Calculated properties

Task: estimate the r2SCAN meta-GGA result for Pd2Ni2Si [Cmm2, #35] (2 + 2 superlattice).
Answer: mean atomic volume 13.4 Å³ per atom

Q: What does r2SCAN meta-GGA give for RhPtV10 [Pmma, #51] (2 + 2 superlattice)?
A: The average nearest-neighbor distance around Pt (CN = 8) is 2.614 Å.

Q: What does SevenNet-l3i5 (machine-learned potential) give for Fe2CuCo2NiCd2 [P-4m2] (remark: doubtful: it relaxed to a cell whose proportions differ from the given one's by over 8%)?
A: The formation enthalpy is 0.20 eV/atom.

Task: estimate the DFT (PBEsol) result for HgCdOTe [P-4, #81] (2 + 2 superlattice).
Answer: formation enthalpy -0.40 eV/atom

Task: estimate the DFT (PBEsol) result for Y4O [C2/c, #15].
Answer: density of states within about 0.4 eV of the Fermi energy 1.182 states/eV per atom

Q: What does HSE06 hybrid DFT give for Mo2NiPt [Pmm2] (3 + 3 superlattice)?
A: The calculated electronic band gap is 0.00 eV.

Q: What does PET-OMat-S (machine-learned potential) give for Ta5VPdAu [Pm] (2 + 2 superlattice)?
A: The formation enthalpy is -0.07 eV/atom.

Task: estimate the HSE06 hybrid DFT result for InGd3O [Pm-3m, #221].
Answer: magnetization M 4.43 μB/atom

Task: estimate the TPSS result for WMo [P4/mmm, #123] (3 + 3 superlattice).
Answer: calculated electronic band gap 0.00 eV

Task: estimate the r2SCAN meta-GGA result for Pb2Cs2AsP [R3m, #160] (2 + 2 superlattice).
Answer: directional harmonic mean hole mass ⟨1/m_h*⟩⁻¹ 0.465 mₑ

Q: What does SevenNet-l3i5 (machine-learned potential) give for YGa2Sb [P4/mmm]?
A: The mean atomic volume is 22.8 Å³ per atom.

Q: What does rVV10 give for FeMnW2V4 [Pmm2, #25]?
A: The magnetization M is 0.01 μB/atom.

Task: estimate the PET-MAD-S 1.6 (machine-learned potential) result for MoSe2F [R-3m, #166].
Answer: mean atomic volume 19.3 Å³ per atom

Q: What does PET-OMat-S (machine-learned potential) give for Ag2Tl2SeS [P4mm, #99] (1 + 1 superlattice)?
A: The bulk elastic modulus is 24 GPa.

Q: What does HSE06+D3 give for a two-dimensional crystal of NbS2H (two layers, turned 180°, S over S)?
A: The CBM depth below vacuum is 4.03 eV.

Task: estimate the DFT (PBEsol) result for GaPdNiBa [P21/m, #11] (2 + 2 superlattice).
Answer: density of states within about 0.4 eV of the Fermi energy 0.560 states/eV per atom

Q: What does r2SCAN meta-GGA give for VCrB2 [Amm2] (3 + 3 superlattice)?
A: The formation enthalpy is -0.65 eV/atom.

Task: estimate the r2SCAN meta-GGA result for SnSr2BaO [P4/mmm, #123].
Answer: formation enthalpy -1.66 eV/atom

Q: What does rev-vdW-DF2 give for Tl2PbCaSe2Br2 [R3m, #160] (2 + 2 superlattice)?
A: The mean atomic volume is 32.0 Å³ per atom.

Task: estimate the EAM (force field) result for Ag4Pd [Immm, #71].
Answer: bulk elastic modulus 108 GPa

Task: estimate the r2SCAN meta-GGA result for Hf2CoNi [P21/m].
Answer: density of states within about 0.4 eV of the Fermi energy 0.711 states/eV per atom

Q: What does r2SCAN meta-GGA give for W4TaZrHf2Si4 [Aem2, #39] (2 + 2 superlattice)?
A: The mean atomic volume is 15.9 Å³ per atom.

Q: What does evGW@r2SCAN give for WMoAs2Br2 [P3m1]?
A: The calculated electronic band gap is 0.96 eV.

Task: estimate the MS-PBEl result for TiPd2Al [P63/mmc].
Answer: density of states within about 0.4 eV of the Fermi energy 0.619 states/eV per atom